DFT results

Formula	Space group	System	Method	Mean distance to the nearest neighbour [Å]	Mean distance from the Cd site to its 4 nearest neighbours [Å]
CdHgTe<sub>2</sub>	P-4m2, no. 115	on the lattice of HgZnTe2	PBE	2.776	2.772